1. NbCo3Al2 [P4/mmm]: r2SCAN unit-cell parameter a 2.782 angstrom, cell parameter along the c axis 9.404 angstrom, crystal density 7.386 g cm⁻³, mean NN distance 2.475 angstrom, Nb–neighbour distance averaged over the 12 closest atoms 2.712 angstrom